a missing Si atom close to the SiO₂/Si(111) heterointerface (d = 3.8 Å into Si from interface 2, 4 bonded Si neighbours) was studied in HSE (remark: one site in one model; this method missed its lab check), where its Fermi contact coupling of 29Si at the atom carrying the most spin, charge state -1 equals -361.5 MHz.

Within G0W0@ωB97X-D3(BJ)//ωB97X-D3(BJ), gaseous Cr(CO)4(SMe2) (name: tetracarbonyl(dimethyl sulfide)chromium) (remark: not checked against measurements) is found to have a binding energy of occupied level 1, counted from the highest, with levels of like energy grouped of 7.1 eV, a binding energy of occupied level 2, counted from the highest, with levels of like energy grouped of 7.4 eV, a binding energy of occupied level 3, counted from the highest, with levels of like energy grouped of 10.3 eV, a binding energy of occupied level 4, counted from the highest, with levels of like energy grouped of 12.8 eV, a binding energy of occupied level 5, counted from the highest, with levels of like energy grouped of 13.4 eV and a binding energy of occupied level 6, counted from the highest, with levels of like energy grouped of 13.5 eV.

Within RPBE//rev-vdW-DF2, CNH(ads) on Ni₂Al₃(101̄1) with Al termination (remark: the same calculation in rev-vdW-DF2 missed its lab check) is found to have an E_f [CH₄(g)/NH₃(g)/H₂(g) reference] of 2.09 eV.

Within LDA on r2SCAN+rVV10 geometries, a shorted capacitor of polar (Pca21) Hf0.5Zr0.5O2 (001) between Nb(110) electrodes (8 cation planes thick, ordered alloy, bcc Nb strained to fit the film, abrupt single-domain model, polarization counted from cubic fluorite) (remark: the same calculation in r2SCAN+rVV10 missed its lab check; includes any change in the interface's bonding) is found to have a change in the interfacial barrier EC − EF on ferroelectric switching (P away from minus toward the electrode) of 0.01 eV.

Within HSE06 on r2SCAN+rVV10 geometries, polar orthorhombic (Pca21) HfO2 with Al on 12.5% of the cation sites, Si on 6.25% of the cation sites and compensating vacancies on 3.12% of the O sites (stress-free, one quasi-random Hf26Al4Si2O62 cell, lowest unconstrained path found for polarization reversal in 32 formula units) (remark: not checked against measurements; the saddle is unconfirmed; may be too low) is found to have an activation barrier for ferroelectric switching of 30.2 meV per formula unit.

an intermediate of the gas-phase ligand exchange Ir(acac)(CO)2 + TiCl4 → IrCl(CO)2 + Ti(acac)Cl3 (singlet, with both the old and the new bonds; acac: acetylacetonate) was studied in PW6B95-D3(BJ)//ωB97X-D3(BJ) (remark: not checked against measurements), where its enthalpy minus the summed enthalpies of the isolated reactants, all at 298 K equals -57.4 kJ mol⁻¹.

Within r2SCAN+rVV10//rev-vdW-DF2, IrF₆* → IrF₅* + F* on Ir(211) already carrying 7.3 × 10¹⁴ NH/cm² (in-plane cell area 1.09 nm²) (remark: the same calculation in rev-vdW-DF2 missed its lab check on clean surfaces' barriers; includes a transfer of charge that depends on the cell, and is probably overstated; the layer rearranges into a higher form than its reference, and a lower one may exist) is found to have a reaction barrier measured from the adsorbed reactant of 0.40 eV.

F on O's site next to Si on Hf's site in HfO2 [Pca21] (charge 0, spin 1/2, on the O site with 3 Hf at a mean 2.10 Å, about C1 symmetry, nucleus: O with 3 Hf at 2.06 to 2.11 Å, 3.0 Å from the atom with the most spin) was studied in HSE (remark: this charge is never the stable one; the electron may be partly the host's own), where its a_iso(¹⁷O) equals -29.1 MHz, its ¹⁷O anisotropic hfi parameter (A∥ − a)/2 equals -3.71 MHz, its ¹⁷O quadrupolar coupling constant CQ equals 1.53 MHz, its asymmetry parameter η equals 0.51, its ∫(ρ↑ − ρ↓) dV over the atom's Voronoi cell equals 0.049 electrons and its integrated s spin density inside the atomic PAW sphere equals 0.003 electrons.

Within PBEsol ΔSCF on r2SCAN+rVV10 geometries, an O atom (bonded to C, and to Al of the surface; O-C 1.30 Å, O-surface Al 1.90 Å) of intact adsorbed CoCp(CO)2 on clean (101̄0)-oriented AlN surface (surface coverage 1.08 nm⁻²) (remark: its lab check passed, but had no case like this) is found to have an O 1s core-level binding energy (CLBE, from the surface's pre-adsorption vacuum level, aligned to one measured peak) of 537.14 eV.

A substitutional Bi impurity at the Al site in hexagonal Ti₂AlC [P6₃/mmc, no. 194] was studied in optB86b-vdW on r2SCAN geometries (remark: not checked against measurements), where its solution energy of Bi relative to bulk Bi and bulk Al equals -0.20 eV.

Within HSE, an In atom (bonded to 5 O at 1.98 to 2.42 Å; 4.8 Å from the defect's centre; 0.6 Å into the amorphous SiO2 from the interface) at an O vacancy with added S (charge +6; 2.8 Å into the amorphous InGaZnO4 from the interface) in a stack of amorphous SiO₂ film on amorphous InGaZnO₄ (remark: one small model of the interface; includes a wider rearrangement of the stack; an unsure alignment; atoms move off their sites; the passivant doesn't stay bonded at the defect) is found to have a ground-state IAO charge of In of 1.36 e.

A Hf atom (in C4H13HfN2O; bonded to 2 N and O, and to 3 O of the surface) of the adsorbed product of the step O-Hf(NMe2)3* + H2O → O-Hf(NMe2)2(OH)* + HNMe2 (earlier: Hf(NMe2)4 binds at O-H and loses NMe2 as HNMe2) on hydroxylated monoclinic ZrO₂(001) surface (7.5 bridging OH/nm²) (surface coverage 0.93 nm⁻²) was studied in HSE06 ΔSCF on r2SCAN+rVV10 geometries (remark: not checked against measurements; the product may have lower forms; less sure for a transition metal in a compound), where its Hf 4f7/2 binding energy shift relative to Hf bonded to 4 N in gas-phase Hf(NMe2)4 equals 0.48 eV.

an isolated pair of neutral Ta and Hg atoms (lowest electronic state found, relative to the separate atoms) was studied in scalar-relativistic r2SCAN (remark: not checked against measurements), where its interatomic potential energy U(r) at r = 1 Å equals 320.3 eV and its interatomic potential energy U(r) at r = 1.1 Å equals 201.4 eV.

Within B3LYP-D4/C-PCM, the second transition state in the aqueous cleavage of the Ti-N bond of Ti(NH2)3-NHTi(NH2)3 (a cluster model of a nitrogen-rich nitride of Ti) by HF with H3O⁺ (3 further explicit waters, etchant at 1 mol/L, its parts already together, a path on which the metal first binds the new group; at this point: Ti-N breaks) is found to have a Ti-N bond distance (bond to the leaving group) of 3.425 Å and an imaginary frequency (absolute value) of 66 cm-1.

Within HSE, the N-C pair (N_O–C_Si) in alpha-quartz SiO₂ [P3₂21, no. 154] (lowest-energy configuration for each charge state) (remark: the supercell may bias an open shell's anisotropy; not checked against measurements) is found to have a slope of the defect formation energy versus biaxial strain in the (001) plane (tensile positive) for charge state 0 of 109 meV/%, a minimum ∂E_form/∂ε over orientations, uniaxial tension along [100] with lateral relaxation, charge state 0 of 20 meV/% and a rate of change of the formation energy with uniaxial-stress tensile strain along [100], q = 0, highest value over orientations of 76 meV/%.

Ga-site-doped GaAs (F-43m) with 3.4×10²⁰ Zr atoms per cm³ (1.56% of that sublattice) (periodic impurity array (q = 0), undoped r2SCAN latt. params., site sym. -43m) was studied in r²SCAN (remark: not checked against measurements), where its mean NN distance dNN of Zr equals 2.595 Å, its displacement of the Zr atom from its ideal lattice site equals 0.00 Å, its magnetic moment per dopant atom equals 0.93 μ_B and its average distance from the original host atom to its nearest neighbors before substitution equals 2.454 Å.

The reaction Br(g) → Br(surface) on initially bare InP(110), after adsorbing 12.2 Br per nm² (1.47 nm² cell) was studied in HSE06//r2SCAN+rVV10 (remark: r2SCAN+rVV10 missed its lab check on metals; a rebuilt layer, which a real surface needn't reach), where its average reaction energy from zero to this coverage equals -2.30 eV.

Within r2SCAN+rVV10, a substitutional Mn impurity at the Sb site in monoclinic BiSbTe₃ [P2/m, no. 10] (chemically ordered alloy) is found to have a shortest Mn–Te bond length, q = -1 of 2.89 Å and a Mn displacement from the ideal lattice site, charge state -1 of 0.11 Å.

Within LAK on r2SCAN geometries, an O vacancy with one H 2.3 Å away (charge 0; as H on metal; the missing O was bonded to 2 Ga and 1 Zn; the metals nearest to the vacant site are Ga at 1.6 Å, Zn at 2.6 Å, Ga at 2.9 Å, Zn at 3.4 Å and Ga at 3.4 Å) in a-InGaZnO (In:Ga:Zn = 2:3:1) (remark: not checked against measurements; a learned potential made the glass; this form is never the stable one in HSE06) is found to have a square root of the second central moment of the full EPR spectrum due to In, Ga and H hyperfine interactions of 143.3 mT, a second-moment width √M2 of the full In, Ga and H ESR hyperfine envelope omitting the nucleus with the largest share of M2 of 26.4 mT and a participation ratio (PR) of the spin density as a fraction of a roughly 170-atom cell of 0.021.

A Ga atom (bonded to 5 O; 3.77 Å from the defect) at an O vacancy with one H 2.8 Å away (charge -1; as H on metal; the missing O was bonded to 3 In; the metals nearest to the vacant site are In at 1.6 Å, In at 1.8 Å, In at 2.3 Å, In at 3.2 Å and Ga at 3.6 Å) in amorphous In-Ga-Zn oxide (In:Ga:Zn = 3:1:1) was studied in r²SCAN (remark: such values missed their lab check; a learned potential made the glass; it may ionize in a larger cell; metals trap two of the electrons, and in HSE06 such forms are almost never as stable as charge +1), where its C_Q (e²qQ/h) of ⁷¹Ga equals -25.1 MHz and its electric field gradient asymmetry parameter equals 0.62.

Within HSE06 ΔSCF on r2SCAN geometries, an O atom (neighbours Ga at 1.86 Å (which has 5 O), Ga at 1.87 Å (4 O), Ga at 1.94 Å (4 O)) in a-Ga-Zn-O (cation ratio Ga:Zn = 2:1) (non-defective cell, melt-quench realization 3) (remark: not checked against measurements; a learned potential made the glass) is found to have a ΔEB(O 1s) with respect to the pristine-film O average of 0.46 eV.

Within r2SCAN ΔSCF on HSE06 geometries, a Si atom (bonded to 3 O at 1.62 to 1.67 Å and 1 Si at 2.49 Å; 1.3 Å from the defect's centre; 4.6 Å into the amorphous SiO2 from the interface at the C face (000-1) of 4H-SiC) at an O vacancy (charge 0; 4.3 Å into the amorphous SiO2 from the interface at the C face (000-1) of 4H-SiC) in a stack of 4H-SiC/SiO₂ heterostructure formed on the polar faces (remark: atoms' shifts narrowly missed their lab check; one small model of the interface; the frozen core made Si's shifts 12% too large in test molecules; includes this model's interface dipole) is found to have a shift in the silicon 2p core-electron binding energy from its mean inside the pristine 4H-SiC of 2.18 eV.

Within r2SCAN molecular dynamics, a PKA on the S sublattice of WS₂ (2H stacking, 3 W nearest neighbours, 0 K, 150-atom cell with r2SCAN+rVV10 lattice parameters, initial velocity roughly 3° from [0001], at 47° to a bond, line of flight passing 0.2 Å from the S atom 3.1 Å ahead, individual trajectory for a 35.7 eV recoil) (remark: may be off, as a trajectory didn't conserve energy well) is found to have a kinetic energy of the primary knock-on atom at 38.94 fs of 3.89 eV, a kinetic energy of the primary knock-on atom at 59.87 fs of 1.09 eV, a kinetic energy of the primary knock-on atom at 87.72 fs of 1.06 eV, a kinetic energy of the primary knock-on atom at 132.47 fs of 3.45 eV, a kinetic energy of the primary knock-on atom at 196.49 fs of 5.21 eV and a kinetic energy of the primary knock-on atom at 296.44 fs of 0.44 eV.

Within r²SCAN, cubic AlAs [F4̄3m, no. 216] (constant hydrostatic P = −2 GPa, tension ∥ [100], other σij relaxed, σ and ε referenced to the state under P alone) is found to have an enthalpy per atom at 15% tensile strain relative to zero strain of 142.1 meV/atom, an enthalpy per atom at 17.5% tensile strain relative to zero strain of 193.2 meV/atom, an enthalpy per atom at 20% tensile strain relative to zero strain of 251.4 meV/atom, an enthalpy per atom at 22.5% tensile strain relative to zero strain of 315.9 meV/atom, an enthalpy per atom at 25% tensile strain relative to zero strain of 386.0 meV/atom and an enthalpy per atom at 27.5% tensile strain relative to zero strain of 460.7 meV/atom.

Within PBEsol + harmonic transition-state theory on rescaled r2SCAN geometries and vibrations, migration of the N interstitial in tetragonal WSi₂ [I4/mmm, no. 139] (fast-diffusion direction, parallel to the (001) plane) (remark: not checked against measurements) is found to have a log₁₀ D (D in m²/s) at 100 °C of -19.1, a log₁₀ D (D in m²/s) at 400 °C of -13.6, a log₁₀ D (D in m²/s) at 800 °C of -11.1, an activation energy for diffusion from the Arrhenius slope at 400 °C of 0.90 eV and a common logarithm of the diffusion frequency factor D₀ in m²/s at 400 °C of -6.9.

A substitutional Li impurity at the Mg site in MgO (charge 0, spin 1/2, about C4v symmetry, nucleus: O with 5 Mg at 2.06 to 2.09 Å and 1 Li at 2.15 Å, 3.0 Å from the atom with the most spin, mean of 4 alike) was studied in r2SCAN on HSE06 geometries (remark: HSE06, which gave the structure, may spread the hole too far), where its ¹⁷O quadrupolar coupling constant CQ equals -0.93 MHz and its ∫(ρ↑ − ρ↓) dV over the atom's Voronoi cell equals 0.048 electrons.

The reaction H2O(g) → OH* + H* (dissociative adsorption; OH goes to the Ga atom and H to the As atom) at the two atoms of one dimer (bare Ga and bare As) on clean GaAs(001)-c(4×4)α (the dimer is the middle one of its block, 1.28 nm² cell) was studied in HSE06-D3(BJ)//r2SCAN+rVV10 (remark: r2SCAN+rVV10 missed its lab check on barriers), where its activation energy from the adsorbed state equals 1.42 eV, its ΔE‡ measured from the infinitely separated reactants equals 0.75 eV and its energy barrier of the reverse step equals 1.01 eV.

Within HSE, Al₂O₃/Ge(001) interface with a nearby oxygen vacancy (2.5 Å into the amorphous Al2O3 from interface 1, the upper (001) face of Ge against Al2O3, total charge +1, reaction: H in the O vacancy → the vacancy + H on a nearby anion) (remark: one path at one site in one model; an end point may not be fully relaxed; more than one step, with one saddle converged; the path dips below its end; not checked against measurements) is found to have an ETS − EFS of 0.13 eV.

the reaction Ru(hfac)2(CO)2(g) + 7/9 (CH3)3CNH2(g) → Ru(s) + 4 CF3CHO(g) + 13/9 CH3CCH(g) + 7/9 HCN(g) + 2 CO(g) (hfac: hexafluoroacetylacetonate) was studied in rev-vdW-DF2 (remark: this method missed its lab check, putting depositions too far uphill), where its E_elec(products) − E_elec(reactants) equals 9.07 eV, its reaction Gibbs energy at 200 °C with all gaseous species at partial pressures of 1 bar equals 2.79 eV, its reaction Gibbs energy at 300 °C with all gaseous species at partial pressures of 1 bar equals 1.62 eV and its reaction Gibbs energy at 400 °C with all gaseous species at partial pressures of 1 bar equals 0.46 eV.

a shorted metal-ferroelectric-metal structure of Pca2_1 Hf₀.₅Zr₀.₅O₂(001) with O-terminated RuO₂(100) as top and bottom electrodes (8 cation planes thick, ordered alloy, rutile RuO2 strained to fit the film, abrupt single-domain model, polarization counted from cubic fluorite, with 1/2 O added for each outermost cation at its top interface, polarized toward the top interface) was studied in PBEsol with a finer k-mesh on r2SCAN+rVV10 geometries (remark: not checked against measurements; the reference film became distorted at an interface; includes any change in the interface's reconstruction), where its relative formation energy ΔEf (stoichiometric interface as zero, O₂ reservoir at 0 K, uncorrected) equals -0.64 eV per O added.

An O atom (bonded to 2 In and 1 Ga; 2.58 Å from the defect) at an O vacancy holding two H (charge 0; as two H on metals; the missing O was bonded to 2 In, 1 Ga and 1 Zn; nearest metals In at 2.0 Å, In at 2.2 Å, Ga at 2.3 Å, Zn at 2.8 Å and Ga at 3.3 Å) in a-InGaZnO (In:Ga:Zn = 3:1:2) was studied in LAK on r2SCAN geometries (remark: such values missed their lab check; a learned potential made the glass; includes a lasting rearrangement of the glass), where its C_Q(¹⁷O) equals 4.74 MHz.

Cd on Ga's site next to Sn on Ga's site in wurtzite GaN [P63mc] (in its lowest form at each charge) was studied in HSE (remark: not checked against measurements), where its algebraically smallest eigenvalue of Pij, the elastic dipole tensor, in the +1 charge state with EF at the valence-band edge (positive if the crystal expands) equals 13.5 eV, its middle of the three eigenvalues of the elastic dipole P, charge state q = +1, Fermi level pinned at the VBM, P > 0 for expansion equals 21.7 eV and its highest elastic dipole principal value for the defect with charge +1, Fermi level at the top of the valence band (expansion positive) equals 22.4 eV.